Calculated properties

PET-OMAD-S (machine-learned potential) gives Ti2Sn (I4/mmm) (+2.4% shear strain between [001] and [100]) a ΔE vs. the undeformed cell of 2.898 meV/atom and a shearing stress of 2.159 GPa.
DFT-LDA gives Al$_{3}$BN$_{2}$P$_{2}$ (P$\bar{4}$m2, no. 115) (+2.4% isotropic strain within the (001) plane) a ΔE vs. the undeformed cell of 10.15 meV/atom and an avg. in-plane stress (+ = tension) of 5.281 GPa.
PET-OMat-S (machine-learned potential) gives TiVMo2O6 (R3) (+3.6% biaxial strain in the (0001) plane, other dimensions held) a ΔE vs. the undeformed cell of 34.53 meV/atom and an avg. in-plane stress (+ = tension) of 11.99 GPa.
GGA-PBEsol predicts that AlIn$_{3}$N$_{2}$PAs (P1, no. 1) (ε_[001] = -3%, uniaxial) has a ΔE vs. the undeformed cell of 5.822 meV/atom and an axial stress under uniaxial loading (tensile positive) of -3.176 GPa.
SevenNet-l3i5 (machine-learned potential) gives Co$_{2}$AgAl (P3m1, no. 156) (ε_[1$\bar{1}$00] = +2%, uniaxial) a ΔE vs. the undeformed cell of 1.654 meV/atom and an axial stress under uniaxial loading (tensile positive) of 1.927 GPa.
PET-MAD-S 1.6 (machine-learned potential) predicts that Ba$_{2}$NF (R$\bar{3}$m, no. 166) (+2.4% isotropic strain within the (0001) plane) has a ΔE vs. the undeformed cell of 7.778 meV/atom and an avg. in-plane stress (+ = tension) of 2.235 GPa.
vdW-DF-cx predicts that hexagonal MoTe$_{2}$ (+2.4% [11$\bar{2}$0]/[0001] shear strain) has a ΔE vs. the undeformed cell of 1.055 meV/atom and a shearing stress of 0.579 GPa.
r2SCAN+rVV10 gives GeSb$_{2}$Se$_{4}$ (R$\bar{3}$m, no. 166) (ε_[0001] = -2.25%, uniaxial) a ΔE vs. the undeformed cell of 1.646 meV/atom and an axial stress under uniaxial loading (tensile positive) of -0.937 GPa.